{"formula": "gas-phase dissociative ionization e⁻ + SiMe(SiH3) → SiMe⁺ + SiH3 + 2 e⁻", "xc": "PBE0-D3(BJ)//ωB97X-D3(BJ)", "remark": "not checked against measurements", "thermochemical reaction threshold ΔE(0 K) [eV]": 9.62}
{"formula": "AlH⁻ + AsH3 channel of dissociative attachment to AlH(AsH3) in the gas phase", "xc": "B2GP-PLYP-D3(BJ)//ωB97X-D3(BJ)", "remark": "not checked against measurements; the neutral has a lower form", "thermochemical reaction threshold ΔE(0 K) [eV]": 0.08}
{"formula": "gas-phase dissociative electron attachment e⁻ + PhCN → C7H4N (SMILES N#Cc1[c]cccc1) + H⁻", "case": "parent molecule: benzonitrile", "xc": "CCSD(T)//ωB97X-D3(BJ)", "remark": "not checked against measurements", "thermochemical reaction threshold ΔE(0 K) [eV]": 4.15}
{"formula": "gas-phase dissociative electron attachment e⁻ + Sb(NMe2)2 → Sb(NMe2)⁻ + NMe2", "xc": "r²SCAN-D4//ωB97X-D3(BJ)", "remark": "not checked against measurements", "thermochemical reaction threshold ΔE(0 K) [eV]": 0.90}